- cubic CaF2, tungsten incorporated on the calcium sublattice (W_Ca): DFT-r2SCAN distance from the W atom to its nearest neighbour, F (charge +1) 2.11 Å, displacement of the W atom from the lattice site (charge +1) 0.00 Å, distance from the W atom to its nearest neighbour, F (charge 0) 2.29 Å, displacement of the W atom from the lattice site (charge 0) 0.00 Å
- rhombohedral AlF3, tungsten interstitial (W_i): DFT-r2SCAN (remark: this charge state isn't settled) distance from the W atom to its nearest neighbour, F (charge -1) 2.04 Å, distance from the W atom to its nearest neighbour, F (charge -2) 1.98 Å